InGa4AlN6 (P3), -1.5% uniaxial strain along [0001] by HSE12s => calculated smallest valence-to-conduction band gap at the same k-point 3.235 eV, median of the energy distribution of optical transitions 9.209 eV
rubidium gold fluoride (RbAuF6) (R-3, #148), (0001) plane strained biaxially by +1%, remaining dimensions unchanged by DFT (PBEsol) => calculated smallest valence-to-conduction band gap at the same k-point 2.266 eV